DFT results

orthorhombic BaPbHf2O6 (Pmm2, #25) by PBEsol -> arithmetic mean of the Voigt and Reuss shear moduli 85.07 GPa, polycrystalline Young's modulus (Hill) 217.0 GPa, ν_VRH 0.275, longitudinal wave speed cL in a polycrystal 5.417 km/s, vt (polycrystal) 3.016 km/s
cubic CdCu4In (F-43m, #216) by PET-OMat-S (machine-learned potential) -> arithmetic mean of the Voigt and Reuss shear moduli 36.99 GPa, polycrystalline Young's modulus (Hill) 98.93 GPa, C11 140.0 GPa, C12 81.90 GPa, C44 43.50 GPa, ν_VRH 0.337
tetragonal MnNi6Cd (P4/mmm, #123) by SevenNet-l3i5 (machine-learned potential) -> arithmetic mean of the Voigt and Reuss shear moduli 54.65 GPa, polycrystalline Young's modulus (Hill) 146.3 GPa, C11 195.3 GPa, C12 101.5 GPa, C13 143.1 GPa, C33 217.0 GPa
tetragonal Cd2GeSiAs4 (I-42m, #121) by PET-MAD-S 1.6 (machine-learned potential) -> arithmetic mean of the Voigt and Reuss shear moduli 29.20 GPa, polycrystalline Young's modulus (Hill) 75.66 GPa, C11 83.00 GPa, C12 49.06 GPa, C13 47.70 GPa, C33 102.3 GPa
rhombohedral magnesium scandium sulfide (R-3m, #166) by PET-OMat-S+D3(BJ) (machine-learned potential) -> arithmetic mean of the Voigt and Reuss shear moduli 5.45 GPa, polycrystalline Young's modulus (Hill) 15.53 GPa, C11 71.83 GPa, C12 41.39 GPa, C13 41.88 GPa, C33 33.41 GPa
orthorhombic LaEuAg2Cu2Ge4 (C222, #21) by SevenNet-0 (machine-learned potential) -> arithmetic mean of the Voigt and Reuss shear moduli 23.93 GPa, polycrystalline Young's modulus (Hill) 65.08 GPa, ν_VRH 0.360, longitudinal wave speed cL in a polycrystal 3.759 km/s, vt (polycrystal) 1.759 km/s, ΘD (elastic) 217.8 K
trigonal CsGeBiI6 (P312, #149) by PBEsol -> arithmetic mean of the Voigt and Reuss shear moduli 3.15 GPa, polycrystalline Young's modulus (Hill) 8.51 GPa, C11 17.24 GPa, C12 9.17 GPa, C13 7.93 GPa
trigonal HgMg3S3Te (P3m1, #156) by r²SCAN -> arithmetic mean of the Voigt and Reuss shear moduli 16.72 GPa, polycrystalline Young's modulus (Hill) 45.31 GPa, C11 77.10 GPa, C12 42.47 GPa, C13 36.50 GPa
trigonal MgCd4Zn3S8 (P3m1, #156) by MACE-MPA-0 (machine-learned potential) -> arithmetic mean of the Voigt and Reuss shear moduli 19.39 GPa, polycrystalline Young's modulus (Hill) 52.17 GPa, C11 82.43 GPa, C12 44.06 GPa, C13 37.13 GPa, C33 104.9 GPa
MgZrRhIn (F-43m) by SevenNet-0 (machine-learned potential) -> arithmetic mean of the Voigt and Reuss shear moduli 14.65 GPa, polycrystalline Young's modulus (Hill) 42.30 GPa, C11 129.6 GPa, C12 121.8 GPa, C44 32.48 GPa, ν_VRH 0.443
orthorhombic TiW2TaSi4 (Pmm2, #25) by PET-OMAD-S (machine-learned potential) -> arithmetic mean of the Voigt and Reuss shear moduli 57.11 GPa, polycrystalline Young's modulus (Hill) 156.0 GPa, ν_VRH 0.365, longitudinal wave speed cL in a polycrystal 5.192 km/s, vt (polycrystal) 2.390 km/s, ΘD (elastic) 327.2 K
rhombohedral BeMg3S2Se2 (R3m, #160) by r²SCAN -> arithmetic mean of the Voigt and Reuss shear moduli 22.36 GPa, polycrystalline Young's modulus (Hill) 59.72 GPa, C11 94.08 GPa, C12 43.09 GPa, C13 38.45 GPa